{"compound": "Cd4ZnSeTe4", "space_group": "Cm", "method": "PET-MAD-S 1.6 (machine-learned potential)", "formation enthalpy [eV atom⁻¹]": -0.62}
{"compound": "SrIr2Ge2", "space_group": "I4/mmm", "system": "(100) surface, 4.2 Å film", "method": "PBEsol", "remark": "doubtful", "near-Fermi-level density of states (DOS, window half-width ≈ 0.2 eV) [states/eV per atom]": 0.768}
{"compound": "orthorhombic Nb5Tl", "space_group": "Cmmm, no. 65", "method": "PBEsol", "atomic volume [Å^3/atom]": 18.1}
{"compound": "hexagonal Rb2Mo3As3", "space_group": "P-6m2, no. 187", "system": "point defect V_{Rb} (q = 0) (site 1 of 2), simulation box of 32 atoms", "method": "r2SCAN+rVV10", "near-Fermi-level density of states (DOS, window half-width ≈ 0.4 eV) [states/eV per atom]": 0.573}
{"compound": "monoclinic In5Ga3P4As4", "space_group": "Cm, no. 8", "system": "point defect V_{Ga} (q = 0) (site 3 of 3), simulation box of 32 atoms", "method": "r2SCAN", "remark": "doubtful: the moment doesn't fit the electron count, so bands are partly filled on this k-mesh", "M_tot per cell [Bohr magnetons]": 1.116, "maximum atom-resolved spin moment [Bohr magnetons]": 0.203}
{"compound": "tetragonal La5SnTe4", "space_group": "I4/m, no. 87", "method": "r2SCAN", "atomic volume [Å^3/atom]": 34.7}
{"compound": "monoclinic Ag4Zn (100)", "space_group": "C2/m, no. 12", "system": "9.5 Å thin film", "method": "vdW-DF3-opt2", "work function φ [eV]": 4.35}
{"compound": "monoclinic RuCu5 (100)", "space_group": "C2/m, no. 12", "system": "7.7 Å thin film", "method": "r2SCAN", "surface energy σ [J/m²]": 1.80}
{"compound": "orthorhombic LuNiAl2 (001)", "space_group": "Cmcm, no. 63", "system": "13.5 Å thin film", "method": "HSE06", "calculated VBM–CBM gap [eV]": 0.00}
{"compound": "TiRh2Si", "space_group": "I4/mmm", "method": "r2SCAN+SOC", "near-Fermi-level density of states (DOS, window half-width ≈ 0.4 eV) [states/eV per atom]": 0.462}
{"compound": "tetragonal RbMnCl2Br", "space_group": "I4/mcm, no. 140", "system": "point defect Br_{Mn} (q = 0), simulation box of 40 atoms", "method": "r2SCAN", "mean radial displacement of the defect's first coordination shell (positive outward) [Å]": 0.360, "displacement d_max of the most displaced host atom [Å]": 0.465}
{"compound": "monoclinic Bi2Se3O10", "space_group": "C2/c, no. 15", "method": "LDA", "calculated largest gap near EF [eV]": 3.230, "calculated highest occupied to lowest unoccupied eigenvalue gap [eV]": 3.230}
{"compound": "tetragonal MnAg3Se4 (100)", "space_group": "I-42m, no. 121", "system": "11.7 Å thin film", "method": "r2SCAN+rVV10", "net magnetic moment μ [μB/atom]": 0.27}
{"compound": "monoclinic Cs2TaF2Br4", "space_group": "C2/m, no. 12", "method": "BEEF-vdW", "near-Fermi-level density of states (DOS, window half-width ≈ 0.2 eV) [states/eV per atom]": 0.534}
{"compound": "monoclinic TbH2O2Cl (010)", "space_group": "P2_1/m, no. 11", "system": "5.4 Å thin film", "method": "HSE03", "remark": "not the ground state", "net magnetic moment μ [μB/atom]": 1.00}
{"compound": "rhombohedral MgAg3Ga3", "space_group": "R-3, no. 148", "system": "point defect V_{Ag} (q = 0), simulation box of 28 atoms", "method": "PBEsol", "near-Fermi-level density of states (DOS, window half-width ≈ 0.4 eV) [states/eV per atom]": 0.269}
{"compound": "Ag16SiGe", "space_group": "C2/m", "method": "PET-OMat-S (machine-learned potential)", "formation enthalpy [eV atom⁻¹]": 0.05}
{"compound": "monoclinic Sn2Ge3SeTe4", "space_group": "Cm, no. 8", "system": "point defect V_{Te} (q = 0) (site 1 of 4), simulation box of 30 atoms", "method": "rVV10", "calculated highest occupied to lowest unoccupied eigenvalue gap [eV]": 0.000}
{"compound": "Pb4GeSe5", "space_group": "I4", "system": "(110) surface, 13.4 Å film", "method": "LDA", "remark": "doubtful: it includes the strain energy of another functional's geometry", "surface energy σ [J/m²]": 0.41}
{"compound": "rhombohedral Hf2TaS3Se3", "space_group": "R3, no. 146", "system": "2D sheet, layer count 2", "method": "HSEsol+SOC", "near-Fermi-level density of states (DOS, window half-width ≈ 0.2 eV) [states/eV per atom]": 0.338}
{"compound": "monoclinic TiCo2NiSi2 (010)", "space_group": "P2_1/m, no. 11", "system": "5.4 Å thin film", "method": "r2SCAN", "average distance from each atom to its closest neighbor [Å]": 2.286, "slab thickness d between the centres of the outermost atoms [Å]": 3.829, "closest atom–atom distance [Å]": 2.220}
{"compound": "monoclinic OsSbTe", "space_group": "P2_1/c, no. 14", "system": "point defect Te_{Sb} (q = 0), simulation box of 36 atoms", "method": "r2SCAN", "mean radial displacement of the defect's first coordination shell (positive outward) [Å]": -0.006, "displacement d_max of the most displaced host atom [Å]": 0.083}
{"compound": "orthorhombic Pt6Cu5Sb", "space_group": "Immm, no. 71", "method": "PBEsol", "formation enthalpy [eV atom⁻¹]": -0.20}
{"compound": "rhombohedral Ga3B2P5", "space_group": "R3m, no. 160", "system": "point defect V_{B} (q = 0) (site 2 of 2), simulation box of 30 atoms", "method": "HSE06", "calculated highest occupied to lowest unoccupied eigenvalue gap [eV]": 0.000}